PdTa₂S₄Se₂ (space group C2/m), sheet, 2 layers by PBE+D3(BJ) => workfunction 5.5 eV